Calculated properties

zincblende InP, P_i, defect charge +1, Cs point symmetry by PBEsol at r2SCAN's lattice -> average P–P bond length over 2 bonds to the defect P in a 64-site supercell with one k-point 2.234 Å